First-principles data

Calculations on a C atom (in C5H7NiO2; bonded to H and 2 C) of the adsorbed product of the step Si-H* + Ni(acac)2 → Si-Ni(acac)* + Hacac on Si(100)-(2×1) with the dangling bond of every dimer atom saturated by one H (θ = 0.85 nm⁻²) with HSE06 ΔSCF on r2SCAN+rVV10 geometries (remark: not checked against measurements; the product may have lower forms) yield a core-level C 1s binding-energy shift (relative to C bonded to H and 2 C in gaseous Ni(acac)2) of -1.02 eV.

Calculations on a C atom (in C6H16NSi; bonded to H, N and 2 C; one of 2 alike) of reacted SiH3(NiPr2) (split into C6H16NSi (on O) and H (on Mo)) on Mo(110)-(2×1) with 0.5 ML of O in threefold hollow sites (θ = 0.89 nm⁻²) with PBEsol ΔSCF on r2SCAN+rVV10 geometries (remark: not checked against measurements; other products may be lower; the hole is probably overscreened in this small cell) yield a core-level C 1s binding-energy shift (relative to C bonded to H, N and 2 C in gaseous SiH3(NiPr2), after adding the adsorbate-free surface's work function) of -0.39 eV.

Calculations on a C atom (bonded to O and Mo; one of 4 alike) of intact adsorbed Mo(CO)6 on pristine Cu(100) (θ = 0.99 nm⁻²) with RPBE ΔSCF on r2SCAN+rVV10 geometries (remark: not checked against measurements; at best metastable, as a reacted form is lower) yield a C 1s core-level shift (work function of the adsorbate-free surface added) with respect to C bound to O and Mo in gaseous molybdenum hexacarbonyl of -2.70 eV.

With r2SCAN ΔSCF on r2SCAN+rVV10 geometries, we obtain for a C atom (in a molecule with no bond to the surface; bonded to H and 2 C; one of 5 alike) of intact adsorbed benzaldehyde on amorphous SiO₂ with a surface Si-CH₃ density of 4.1 nm⁻² (θ = 0.69 nm⁻²) (remark: not checked against measurements; one small patch, and a learned potential made the glass; at best metastable, as a reacted form is lower) a core-level C 1s binding-energy shift (relative to C bonded to H and 2 C in gaseous benzaldehyde, a mean over 5 such atoms) of -1.06 eV, an initial-state part of the C 1s shift (relative to C bonded to H and 2 C in gaseous benzaldehyde, a mean over 5 such atoms) of -0.19 eV and a final-state (screening) part of the C 1s shift (relative to C bonded to H and 2 C in gaseous benzaldehyde, a mean over 5 such atoms) of -0.87 eV.

With PBEsol ΔSCF on r2SCAN+rVV10 geometries, we obtain for a C atom (in C9H21O3Ti; bonded to 3 H and C; one of 6 alike) of the adsorbed product of the step O-H* + Ti(OiPr)4 → O-Ti(OiPr)3* + iPrOH on hydroxylated monoclinic HfO2(-111), with 2.3 terminal OH, 2.3 bridging OH and 2.3 H2O per nm² (coverage 0.76 per nm²) (remark: not checked against measurements; the product may have lower forms) a core-level C 1s binding-energy shift (relative to C bonded to 3 H and C in gaseous Ti(OiPr)4) of -0.56 eV.

With HSE06 ΔSCF on r2SCAN+rVV10 geometries, we obtain for a C atom (in C3H7O; bonded to H, O and 2 C) of the adsorbed product of the step Ti(OiPr)4 → Ti(OiPr)3* + OiPr* on bare w-ZnO(101̄0) (θ = 0.75 nm⁻²) (remark: not checked against measurements; the product may have lower forms) a core-level C 1s binding-energy shift (relative to C bonded to H, O and 2 C in gaseous Ti(OiPr)4) of -0.91 eV.

With r2SCAN ΔSCF on r2SCAN+rVV10 geometries, we obtain for a C atom (bonded to H and 2 C; one of 4 alike) of intact adsorbed benzotriazole on ZrO₂(1̄11) (monoclinic, clean surface) (θ = 0.75 nm⁻²) (remark: not checked against measurements) a core-level C 1s binding-energy shift (relative to C bonded to H and 2 C in gaseous benzotriazole, a mean over 4 such atoms) of 0.21 eV, an initial-state part of the C 1s shift (relative to C bonded to H and 2 C in gaseous benzotriazole, a mean over 4 such atoms) of 1.27 eV and a final-state (screening) part of the C 1s shift (relative to C bonded to H and 2 C in gaseous benzotriazole, a mean over 4 such atoms) of -1.06 eV.

Calculations on a C atom (bonded to 3 Si at 1.88 to 1.90 Å and 1 P at 1.89 Å; bonded to the added P; 1.4 Å into the 4H-SiC from the interface at the Si face (0001) of 4H-SiC) at a Si dangling bond (backed by three C) with P in place of the Si (charge 0; 0.6 Å into the 4H-SiC from the interface at the Si face (0001) of 4H-SiC) in a stack of SiO₂ on the (0001) and (000-1) surfaces of 4H-SiC with HSE06 ΔSCF (remark: atoms' shifts narrowly missed their lab check; one small model of the interface) yield a C 1s core-level shift relative to the mean binding energy inside defect-free 4H-SiC of 0.32 eV.

With PBEsol ΔSCF on r2SCAN+rVV10 geometries, we obtain for a C atom (bonded to H and 2 O, and to O of the surface) of intact adsorbed HCOOH on hydroxylated bixbyite In₂O₃(111) substrate with 3.4 × 10¹⁴ bridging OH groups/cm² (θ = 0.56 nm⁻²) (remark: not checked against measurements; at best metastable, as a reacted form is lower) a ΔBE(C 1s) vs. C bonded to H and 2 O in HCOOH(g) of -2.76 eV.

Calculations on a C atom (bonded to 3 H and C; one of 3 alike) of intact adsorbed NEt3 on hydroxylated anatase TiO₂(001) surface (4.7 terminal OH/nm²) (θ = 0.78 nm⁻²) with HSE06 ΔSCF on r2SCAN+rVV10 geometries (remark: not checked against measurements; the real surface's full reconstruction is left out; at best metastable, as a reacted form is lower) yield a core-level C 1s binding-energy shift (relative to C bonded to 3 H and C in gaseous NEt3) of -0.29 eV.

Calculations on a C atom (bonded to 3 H and N; C-N 1.46 Å; one of 8 alike) of intact adsorbed Ta(NMe2)5 on Ir(111) with a quarter monolayer of O adsorbed at fcc hollows in a (2×2) pattern (θ = 0.98 nm⁻²) with RPBE ΔSCF on r2SCAN+rVV10 geometries (remark: not checked against measurements; at best metastable, as a reacted form is lower) yield a C 1s binding energy plus the adsorbate-free surface's work function, minus the 1s binding energy of C bonded to 3 H and N in gas-phase Ta(NMe2)5 of 0.28 eV.

With PBEsol ΔSCF on r2SCAN+rVV10 geometries, we obtain for a C atom (bonded to H, 2 C and Co; one of 4 alike) of intact adsorbed CoCp2 on clean (100) facet of the cubic polymorph of TaN (distorted structure) (θ = 0.65 nm⁻²) (remark: not checked against measurements; the thin slab distorts; the surface is metastable, as it has a lower form; partly dissociated, with a bond stretched by over 18%; the slab is probably too thin, so it may be 0.4 eV off) a work-function-corrected C 1s binding energy shift vs. C with 4 bonded H neighbours in CH₄ vapour (Φ of the adsorbate-free surface added) of -3.06 eV.

Calculations on a C atom (bonded to 2 H and 2 C) of intact adsorbed EtCOOH on clean Ge(100)-p(2×2) with buckled dimers (θ = 0.78 nm⁻²) with HSE06 ΔSCF on r2SCAN+rVV10 geometries (remark: not checked against measurements; less sure, as electrons probably drifted into a level that the hole pulls down) yield a core-level C 1s binding-energy shift (relative to C bonded to 2 H and 2 C in gaseous EtCOOH) of -0.51 eV.

Calculations on a C atom (in C8H19N2Ta; bonded to 2 H, N and C; C-N 1.47 Å, C-C 1.52 Å) of the adsorbed product of the step O-H* + O-Ta(NtBu)(NEt2)2* → (O)2Ta(NtBu)(NEt2)* + HNEt2 (earlier: Ta(NtBu)(NEt2)3 binds at O-H and loses NEt2 as HNEt2) on a-Ta₂O₅ (4.7 OH/nm²) (θ = 0.79 nm⁻²) with HSE06 ΔSCF on r2SCAN+rVV10 geometries (remark: not checked against measurements; one small patch, and a learned potential made the glass; the surface is metastable, as it has a lower form; the product may have lower forms) yield a core-level C 1s binding-energy shift (relative to C bonded to 2 H, N and C in gaseous Ta(NtBu)(NEt2)3, a mean over 6 such atoms) of -0.77 eV.

Calculations on a C atom (in CH3; bonded to 3 H, and to Ga of the surface; one of 2 alike) of reacted GaMe3 (split into CH3Ga (on Ga and N) and 2 × CH3 (on Ga)) on bare GaN(10-10) (coverage 1.01 per nm²) with HSE06 ΔSCF on r2SCAN+rVV10 geometries (remark: not checked against measurements; other products may be lower) yield a C 1s core-level shift (CLS) referenced to C with 3 H and one Ga as bonded neighbors in the free TMGa molecule of -1.24 eV.

Calculations on a C atom (in a molecule with no bond to the surface; bonded to 3 H and Hf) of intact adsorbed Hf(MeCp)2Me(OMe) on hydroxyl-terminated α-Al₂O₃(0001) at a bridging OH coverage of 15.3 nm⁻² (θ = 0.73 nm⁻²) with r2SCAN ΔSCF on r2SCAN+rVV10 geometries (remark: not checked against measurements) yield a core-level C 1s binding-energy shift (relative to C bonded to 3 H and Hf in gaseous Hf(MeCp)2Me(OMe)) of -0.55 eV, an initial-state part of the C 1s shift (relative to C bonded to 3 H and Hf in gaseous Hf(MeCp)2Me(OMe)) of 0.06 eV and a final-state (screening) part of the C 1s shift (relative to C bonded to 3 H and Hf in gaseous Hf(MeCp)2Me(OMe)) of -0.61 eV.